Calculated properties

Q: What does a mean-field microkinetic model on r2SCAN+rVV10//rev-vdW-DF2 (worse than guessing on published processes) give for thermal atomic layer deposition of rhodium from [Rh(acac)(cod)] and CH3OH on the Rh(100) surface (doses: 10 Pa for 2 s then 100 Pa for 10 s, with 5 s purges, acac: acetylacetonate, cod: 1,5-cyclooctadiene) (remark: this model missed its lab check; the model has no sink for the precursor's carbon, so any that stays limits growth; no growth of Rh, with solid C favoured; that may be false, as this functional puts deposition too far uphill)?
A: The net growth per cycle (GPC) of Rh at 100 °C is 0.00 atoms/nm², the net growth per cycle (GPC) of Rh at 200 °C is 0.00 atoms/nm², the net growth per cycle (GPC) of Rh at 300 °C is 0.00 atoms/nm² and the net growth per cycle (GPC) of Rh at 400 °C is 0.00 atoms/nm².